Crystal & Symmetry & System & Functional & Result \\
\hline
SmB3O6 & C2/c, no. 15 & 300 K & DFT-r2SCAN & median group velocity of heat-carrying phonons along the direction of lowest thermal conductivity 2.2 km s⁻¹; median relaxation time τ of the heat carriers in the most thermally resistive direction 4.7 ps \\
MoPt2-type Pt2V & - & 600 K & DFT-r2SCAN & median vg of heat-carrying phonons along the κ_max direction 1.5 km s⁻¹; median phonon scattering time for heat-carrying modes in the direction of best heat conduction 3.4 ps \\
Be4CdTe5 & I-4m2, no. 119 & 300 K & r²SCAN+rVV10 & median vg of heat-carrying phonons along the κ_max direction 1.4 km s⁻¹; median phonon scattering time for heat-carrying modes in the direction of best heat conduction 28 ps \\
PtSeS & P3m1, no. 156 & 600 K & r²SCAN+rVV10 & median group velocity of heat-carrying phonons along the direction of lowest thermal conductivity 0.85 km s⁻¹; median relaxation time τ of the heat carriers in the most thermally resistive direction 27 ps \\
Ta2MnS6 & C2/m, no. 12 & 300 K & r²SCAN+rVV10 & median group velocity of heat-carrying phonons along the direction of lowest thermal conductivity 1.2 km s⁻¹; median relaxation time τ of the heat carriers in the most thermally resistive direction 79 ps \\
Al5As3Se3 & Pmm2, no. 25 & 600 K & DFT-r2SCAN & median vg of heat-carrying phonons along the κ_max direction 2.0 km s⁻¹; median phonon scattering time for heat-carrying modes in the direction of best heat conduction 14 ps \\
BiInS & C2/m & at 300 K & r²SCAN+rVV10 & median vg of heat-carrying phonons along the κ_max direction 1.1 km s⁻¹; median phonon scattering time for heat-carrying modes in the direction of best heat conduction 27 ps \\
WHgO4 & C2/c, no. 15 & 600 K & DFT-r2SCAN & median group velocity of heat-carrying phonons along the direction of lowest thermal conductivity 1.1 km s⁻¹; median relaxation time τ of the heat carriers in the most thermally resistive direction 4.2 ps \\
CaZnGeO4 & Cmcm & at 600 K & DFT-r2SCAN & median group velocity of heat-carrying phonons along the direction of lowest thermal conductivity 2.5 km s⁻¹; median relaxation time τ of the heat carriers in the most thermally resistive direction 5.8 ps \\
Cu2Li2TeO6 & C2/m, no. 12 & 300 K & DFT-r2SCAN & median group velocity of heat-carrying phonons along the direction of lowest thermal conductivity 1.9 km s⁻¹; median relaxation time τ of the heat carriers in the most thermally resistive direction 14 ps \\
WSeS & P-3m1, no. 164 & 600 K & r²SCAN+rVV10 & median group velocity of heat-carrying phonons along the direction of lowest thermal conductivity 1.3 km s⁻¹; median relaxation time τ of the heat carriers in the most thermally resistive direction 64 ps \\
Sn4SeS5 & C2/m, no. 12 & 300 K & r²SCAN+rVV10 & median group velocity of heat-carrying phonons along the direction of lowest thermal conductivity 0.77 km s⁻¹; median relaxation time τ of the heat carriers in the most thermally resistive direction 4.4 ps \\
PrPS & Pnma, no. 62 & 300 K & DFT-r2SCAN & median group velocity of heat-carrying phonons along the direction of lowest thermal conductivity 1.9 km s⁻¹; median relaxation time τ of the heat carriers in the most thermally resistive direction 21 ps \\
ZrSiTe4 & Cmc21, no. 36 & 600 K & r²SCAN+rVV10 & median group velocity of heat-carrying phonons along the direction of lowest thermal conductivity 1.2 km s⁻¹; median relaxation time τ of the heat carriers in the most thermally resistive direction 41 ps \\
CrAlSe3 & Pnma, no. 62 & 600 K & DFT-r2SCAN & median group velocity of heat-carrying phonons along the direction of lowest thermal conductivity 1.7 km s⁻¹; median relaxation time τ of the heat carriers in the most thermally resistive direction 45 ps \\
Y2BaO4 & Pnma, no. 62 & 300 K & DFT-r2SCAN & median group velocity of heat-carrying phonons along the direction of lowest thermal conductivity 2.4 km s⁻¹; median relaxation time τ of the heat carriers in the most thermally resistive direction 23 ps \\